Calculated properties

crystal	space group	case	method	remark	result
tetragonal (P42/nmc) phase of HfO2 doped with Lu on 6.25% of cation sites, with 1.56% of the O sites vacant for charge compensation	-	in-plane cell vectors of the polar phase's (001) plane scaled by -2% biaxial strain, own orientation of lowest energy, one special quasi-random Hf30Lu2O63 cell	DFT-PBEsol	not checked against measurements	mean optical permittivity 5.15
clean cubic TaN(100) in a distorted geometry	-	surface Ta atom (bonded to 5 N, and to O of the adsorbate; 0.2 Å below the adsorbate-free surface's top heavy atom) beside intact adsorbed MoOCl4, at a coverage of 0.65/nm²	RPBE ΔSCF on r2SCAN+rVV10 geometries	its lab check passed, but had no case like this; the thin slab distorts; the surface is metastable, as it has a lower form; partly dissociated, with a bond stretched by over 18%; the slab is probably too thin, so it may be 0.4 eV off; its calibration, in a metal, may not carry over; at best metastable, as a reacted form is lower	core-level Ta 4f7/2 binding energy (from the Fermi level, calibrated to one measured line) 24.05 eV
(0001) surface of β-Si3N4 covered by 6.0 NH2 and 6.0 NH per nm²	-	reaction N-SiH2(NEt2)* + NH2 → N-SiH2(NH2)* + NEt2 (ligand's substitution by a radical; following N-H* + SiH2(NEt2)2 → N-SiH2(NEt2)* + HNEt2; the grafted Si is bonded to one NH of the surface), 1.50 nm² supercell	r2SCAN+rVV10	not checked against measurements	activation barrier (from the start of the path) 0.22 eV; transition-state energy (relative to the separated reactants) -0.11 eV; reverse barrier (from the adsorbed products) 0.74 eV; overall barrier (largest rise from any state to a later one, desorption included) 0.30 eV
the gas-phase ion-pair formation e⁻ + HNsBu2 → CH3CH2CH(CH3)NHC(CH3)CH2CH3⁺ + H⁻ + e⁻	-	parent molecule: di-sec-butylamine	CCSD(T)//ωB97X-D3(BJ)	not checked against measurements	thermochemical threshold energy at 0 K 7.79 eV
titanium disilicide (TiSi2)	Cmcm	Bi on the Si site, most stable of the symmetry-inequivalent sites	PBEsol on r2SCAN geometries	not checked against measurements	solution energy (against bulk Bi and bulk Si) 3.01 eV
α-cristobalite SiO2(101) slab with 4.9 single Si–OH groups per square nanometer of surface	-	reaction Ga-O-H* + Zr(NMe2)4 → Ga-O-Zr(NMe2)3* + HNMe2 (next cycle's ligand exchange; following O-H* + GaMe3 → O-GaMe2* + CH4 and then O-GaMe2* + H2O → O-GaMe(OH)* + CH4 and then O-GaMe(OH)* + H2O → O-Ga(OH)2* + CH4; the grafted Ga is bonded to one O and one OH of the surface), cell area 1.63 nm²	RPBE//r2SCAN+rVV10	not checked against measurements; includes a rearrangement of the surface; the starting surface has a lower form	adsorption energy before reaction (negative if bound) -0.58 eV
amorphous Ga-Zn-O with Ga:Zn = 2:1	-	O atom (neighbours Ga at 1.90 Å (which has 4 O), Ga at 1.94 Å (4 O), Zn at 2.00 Å (4 O); 1.95 Å from the defect) at an O vacancy (charge +2; the missing O was bonded to 2 Ga and 1 Zn; nearest metals Zn at 1.8 Å, Ga at 2.1 Å, Ga at 2.6 Å, Zn at 3.0 Å and Ga at 3.3 Å), 1 eV broadening, energies calibrated against the measured ZnO peak	LAK with a full core hole on r2SCAN geometries	not checked against measurements; a learned potential made the glass	peak cross-section of the O K-edge absorption (1st of 2 peaks) 1.46 Mb; peak cross-section of the O K-edge absorption (2nd of 2 peaks) 0.43 Mb
RhCl3 + SiHCl3 → RhH(SiCl3)Cl3 (gas phase, oxidative addition)	-	-	ωB97X-D3(BJ)	a species has a lower, rearranged form; the bond is only partly broken in the product	Si-H distance (broken bond, in the product) 1.88 Å; Si-H Mayer bond order (broken bond, in the product) 0.28; Rh-Si distance (new bond in the product) 2.27 Å; Rh-Si Mayer bond order (new bond in the product) 0.83; Rh-H distance (new bond in the product) 1.53 Å; Rh-H Mayer bond order (new bond in the product) 0.63
the aqueous cleavage of the Si-O bond of Si(CH3)2-O in the ring Si(CH3)2O(SiH2O) (a cluster model of a low-k organosilicate) by H3PO4	-	3 further explicit waters, etchant at 1 mol/L, associative path	ωB97M-V/SMD//B3LYP-D4	this method missed its lab check	electronic energy of the reactant complex relative to the separated reactants -37.7 kJ/mol; electronic energy of the first transition state relative to the separated reactants (Si-O forms) -27.8 kJ/mol; electronic energy of the first intermediate relative to the separated reactants (adduct) -32.8 kJ/mol; electronic energy of the second transition state relative to the separated reactants (2 H transfers) -14.7 kJ/mol; electronic energy of the second intermediate relative to the separated reactants (adduct) -18.5 kJ/mol; electronic energy of the third transition state relative to the separated reactants (Si-O breaks) -10.0 kJ/mol
ZB gallium(III) arsenide	-	O–B complex (O_As–B_Ga), charge 0, spin 1/2, about C3v symmetry, nucleus: Ga with 4 As at 2.46 Å, 7.62 Å from the atom with the most spin, mean of 3 alike	DD-PBE0 on HSE06 geometries	this charge is never the stable one; the isotropic part lacks core polarization	isotropic ⁶⁹Ga hyperfine coupling a 31.0 MHz; axial ⁶⁹Ga hyperfine coupling b (A∥ = a + 2b) 1.05 MHz
InGaZnO4 (amorphous, low density, 4.75 g/cm³)	-	O atom (neighbours Ga at 1.85 Å (which has 4 O), Zn at 1.99 Å (4 O), In at 2.04 Å (5 O)), defect-free, melt-quenched sample 6, broadened by 1 eV, energy scale aligned to the experimental peak of ZnO	r2SCAN with a full core hole	not checked against measurements; a learned potential made the glass	peak cross-section of the O K-edge absorption (1st of 4 peaks) 1.04 Mb; peak cross-section of the O K-edge absorption (2nd of 4 peaks) 0.77 Mb; peak cross-section of the O K-edge absorption (3rd of 4 peaks) 0.39 Mb; peak cross-section of the O K-edge absorption (4th of 4 peaks) 0.45 Mb
Nb_3 on clean MgO(100)	-	minimum-energy configuration found, non-reacted with the surface	r2SCAN+rVV10	this method missed its lab check	binding energy per atom against isolated adatoms (positive if bound) 1.83 eV; energy to detach one atom as an isolated adatom 2.42 eV; energy per atom relative to the bulk metal 3.27 eV; binding energy per atom against free atoms (positive if bound) 3.49 eV
amorphous mixed oxide of indium, gallium and zinc in the atomic proportions 5:1:3	-	O atom (bonded to 1 Ga and 3 Zn; 3.43 Å from the defect) at interstitial H (charge -1; as a hydroxyl; nearest metals Zn at 2.6 Å, In at 2.6 Å, Ga at 2.6 Å, Zn at 2.6 Å and Ga at 2.7 Å)	DFT-r2SCAN	not checked against measurements; a learned potential made the glass; it may ionize in a larger cell; metals trap two of the electrons, and in HSE06 such forms are almost never as stable as charge +1; includes a lasting rearrangement of the glass; without the cell's charged background, about 0.2 eV higher per unit of positive charge; with the core hole its sign may differ	initial-state O 1s binding-energy shift (relative to its element's mean in the defect-free film) 0.28 eV; initial-state O 1s binding-energy shift (relative to the same atom without the defect) -0.06 eV
nickel monosilicide (NiSi)	Pnma	Pd randomly substituted for Ni, concentration 6% on the nickel sublattice, 3.1 per 100 sites overall	DFT-PBEsol	-	density 6.21 g/cm³; volume change from the perfect crystal with as many sites (uncertain by 0.5 points or more) 1.4 %
Sb_i in amorphous Ru70Ta30	-	relaxation started from the biggest holes in the network, averaged over sites	PBEsol on r2SCAN geometries	not checked against measurements; a learned potential made the glass; other atoms move most in some hops	solution energy at the easiest hop's saddle (against bulk Sb) 1.92 eV
beta-gallia	-	Zn–Ti complex (Zn_Ga–Ti_Ga), lowest-energy configuration for each charge state	DFT-HSE06	the supercell may bias an open shell's anisotropy; not checked against measurements	slope of the formation energy with tensile biaxial strain in the (001) plane (charge -1, Fermi level at the valence band top) -105 meV/%; slope of the formation energy with tensile strain under uniaxial stress along [100] (charge -1, Fermi level at the valence band top) -19 meV/%